[revTPSS] ordered Hf0.5Ti0.5S2, freestanding sheet, +1% biaxial strain in its plane: ionization potential = 6.26 eV
[WC] Cl2Pb, freestanding sheet, +1.5% biaxial strain in its plane: ionization potential = 7.22 eV
[HSE06+D3(BJ)] ordered In0.5Ga0.5Se, freestanding sheet, -0.8% uniaxial strain in its plane, at right angles to a shortest lattice vector (remark: doubtful: the step to a band edge, which was taken from another method's bands, may not hold here): ionization potential = 6.36 eV
[r2SCAN] PtSe2, freestanding sheet: ionization potential = 5.96 eV